First-principles data

* NH2- and NH-covered beta-phase Si3N4(0001) (6.0 and 6.0 per nm², respectively), N atom (in AlCl2H5HfN3; bonded to 2 H, Al and Hf) of the adsorbed product of the step Hf-N-H* + AlCl3 → Hf-N-AlCl2* + HCl (earlier: HfCl4 binds at N-H and loses Cl as HCl, then NH3 replaces the grafted group's Cl with NH2, releasing HCl (three times)), areal coverage of 0.67 per square nanometer: PBEsol ΔSCF on r²SCAN+rVV10 geometries (remark: its lab check passed, but had no case like this; the product may have lower forms) N 1s core ionization energy (relative to the vacuum level of the surface with no adsorbate, calibrated using one experimental peak) 402.14 eV, N 1s relative binding energy (substrate line set to zero) 1.59 eV
* α-quartz SiO2(0001) with 9.7 geminal silanols per nm², N atom (in C8H25N4Zr; bonded to 2 C and Zr; one of 3 alike) of reacted Zr(NMe2)4 (turned into C8H25N4Zr (with H from the slab, on O)), coverage 0.70 per nm²: HSE06 ΔSCF on r²SCAN+rVV10 geometries (remark: its lab check passed, but had no case like this; other products may be lower) N 1s core ionization energy (relative to the vacuum level of the surface with no adsorbate, calibrated using one experimental peak) 402.63 eV
* hydroxylated (-111) surface of monoclinic HfO2 with 2.3 terminal and 2.3 bridging OH groups per nm², N atom (bonded to 3 Si, and to Hf of the surface) of intact adsorbed trisilylamine, areal coverage of 0.76 per square nanometer: r²SCAN ΔSCF on r²SCAN+rVV10 geometries (remark: its lab check passed, but had no case like this) N 1s core ionization energy (relative to the vacuum level of the surface with no adsorbate, calibrated using one experimental peak) 402.34 eV
* bare MgO (100) substrate, N atom (in H9NSi3; bonded to 3 Si, and to Mg of the surface) of reacted trisilylamine (rearranged), areal coverage of 0.71 per square nanometer: HSE06 ΔSCF on r²SCAN+rVV10 geometries (remark: its lab check passed, but had no case like this; other products may be lower) N 1s core ionization energy (relative to the vacuum level of the surface with no adsorbate, calibrated using one experimental peak) 401.32 eV
* m-HfO2(010) with TiN(001) top and bottom electrodes, N atom (bonded to 5 Ti at 2.03 to 2.11 Å; in the electrode's outer plane) in a stack: PBEsol ΔSCF on r²SCAN geometries (remark: atoms' shifts narrowly missed their lab check; one small model of the interface; the stack has a lower, rebuilt form) N 1s core-electron binding energy (CEBE) from the Fermi level, with one-line calibration to experiment 396.86 eV, N 1s core-level shift (CLS) with respect to the mean line inside the electrode -0.40 eV, initial-state contribution to the N 1s core-level shift relative to the mean line inside the electrode -0.35 eV, final-state relaxation contribution to the N 1s binding-energy shift with respect to the average line inside the electrode -0.05 eV
* bare CoSi2(111), ending in a Si-Co-Si trilayer, N atom (in H7NSi3; bonded to 3 Si, and to Si of the surface) of reacted trisilylamine (split into H7NSi3 (on Co and Si), H (on Co) and H (on Co and Si)), coverage 0.91 per nm²: r²SCAN ΔSCF on r²SCAN+rVV10 geometries (remark: its lab check passed, but had no case like this; other products may be lower) N 1s core-level binding energy (CLBE, Fermi-level reference, aligned to one measured peak) 397.97 eV
* gaseous bis(1-dimethylamino-2-methyl-2-propoxo)germanium (Ge(dmamp)2), N atom (bonded to 3 C), single molecule in vacuum: r²SCAN ΔSCF on r²SCAN+rVV10 geometries EB(N 1s) (E_vac = 0, calibrated to one experimental line) 404.60 eV, shift in N 1s core ionisation energy relative to nitrogen attached to 3 H in NH3 gas -0.92 eV, N 1s CLS in the initial-state approximation, relative to N bonded to 3 H in an isolated NH3 molecule 1.09 eV, electronic relaxation part of the nitrogen 1s XPS shift, referenced to N attached to 3 H in NH3 vapour -2.01 eV
* bare TiN (100) substrate, N atom (bonded to 2 C and Zr, and to Ti of the surface; one of 3 alike) of intact adsorbed Zr(NMe2)4, areal coverage of 0.86 per square nanometer: r²SCAN ΔSCF on r²SCAN+rVV10 geometries (remark: its lab check passed, but had no case like this; the hole is probably overscreened in this small cell) N 1s core-level binding energy (CLBE, Fermi-level reference, aligned to one measured peak) 399.14 eV, N 1s relative binding energy (substrate line set to zero) 1.92 eV, screening component of the substrate-referenced nitrogen 1s binding-energy shift 1.22 eV
* Ru(0001), with a quarter layer of O in hcp hollows (2×2), N atom (bonded to 2 C) of intact adsorbed 1,2,4-triazole, coverage 0.99 per nm²: RPBE ΔSCF on r²SCAN+rVV10 geometries (remark: its lab check passed, but had no case like this) N 1s core-level binding energy (CLBE, Fermi-level reference, aligned to one measured peak) 398.79 eV
* bare Si(100) p(2×2) surface with tilted dimers, N atom (bonded to 2 C and Si) of intact adsorbed SiH3(NiPr2), areal coverage of 0.85 per square nanometer: r²SCAN ΔSCF on r²SCAN+rVV10 geometries (remark: its lab check passed, but had no case like this; at best metastable, as a reacted form is lower) N 1s core ionization energy (relative to the vacuum level of the surface with no adsorbate, calibrated using one experimental peak) 403.73 eV
* a-InGaZnO4 with OH coverage of 6.9 nm⁻², N atom (in C8H25N4Zr; bonded to H, 2 C and Zr) of reacted Zr(NMe2)4 (turned into C8H25N4Zr (with H from the slab, on Ga and O)), areal coverage of 0.86 per square nanometer: r²SCAN ΔSCF on r²SCAN+rVV10 geometries (remark: its lab check passed, but had no case like this; one small patch, and a learned potential made the glass; the surface is metastable, as it has a lower form; other products may be lower) N 1s core ionization energy (relative to the vacuum level of the surface with no adsorbate, calibrated using one experimental peak) 404.84 eV